DFT results

- Si₂Y (No. 63): BEEF-vdW formation energy per atom -0.48 eV atom⁻¹
- C₁₈H₈N₄O₂ (No. 12), pressure: 1 GPa: DSH calculated smallest direct gap 3.488 eV